According to DFT-PBEsol, a (001)-oriented surface of Hf₈Al (#139) (4.3 Å thick) has an E_surf of 1.7 J/m^2.
According to r2SCAN-L, a (100)-oriented surface of K₂CdCl₄ (#12) (17.2 Å thick) (remark: doubtful: it includes the strain energy of another functional's geometry) has an E_surf of 0.2 J/m^2.
At the DFT (LDA) level, a (010)-oriented surface of Rh₂CuAl₈ (#12) (6.8 Å thick) (remark: doubtful: it includes the strain energy of another functional's geometry) shows an E_surf of 1.4 J/m^2.
According to DFT-PBEsol, a (001)-oriented surface of CaPdAs₂ (#63) (6.9 Å thick) has an E_surf of 0.7 J/m^2.
According to SevenNet-l3i5 (machine-learned potential), the (101) surface of Hf3Ge2 (P4/mbm) (6.5 Å film) has an E_surf of 1.8 J/m^2.
According to DFT-r2SCAN, a (110)-oriented surface of TaO₂ (#88) (10.2 Å thick) has an E_surf of 1.1 J/m^2.
According to DFT-HSE06, a (110)-oriented surface of chalcopyrite In₀.₅Ga₀.₅Sb (13.4 Å thick) has an E_surf of 0.5 J/m^2.
At the r2SCAN+SOC level, a (110)-oriented surface of LaYPdCu (#216) (7.5 Å thick) (remark: doubtful: it includes the strain energy of another functional's geometry) shows an E_surf of 0.9 J/m^2.
At the DFT-r2SCAN level, the (100) surface of LaHf2Ir2 (I4/mmm) (4.5 Å film) shows an E_surf of 1.6 J/m^2.
At the DFT (LDA) level, the (110) surface of monoclinic AlNbO4 (C2/m) (10.7 Å film) (remark: doubtful: it includes the strain energy of another functional's geometry) shows an E_surf of 1.2 J/m^2.
According to PET-OMat-S (machine-learned potential), a (100)-oriented surface of BaAgSF (#129) (8.4 Å thick) has an E_surf of 0.5 J/m^2.
At the DFT (LDA) level, the (001) surface of HfCoSi (Pnma) (14.0 Å film) (remark: doubtful: it includes the strain energy of another functional's geometry) shows an E_surf of 3.0 J/m^2.
At the DFT-r2SCAN level, a (101̄1)-oriented surface of YZr₃ (#194) (7.7 Å thick) shows an E_surf of 1.5 J/m^2.
According to EAM (force field), a (101)-oriented surface of W₂Co (#140) (9.2 Å thick) has an E_surf of 2.7 J/m^2.
At the MEAM (force field) level, a (112̄0)-oriented surface of CoNi (#187) (3.7 Å thick) shows an E_surf of 2.0 J/m^2.
According to DFT-HSE06, a (101)-oriented surface of rutile WO₂ (9.4 Å thick) (remark: doubtful: it includes the strain energy of another functional's geometry) has an E_surf of 0.8 J/m^2.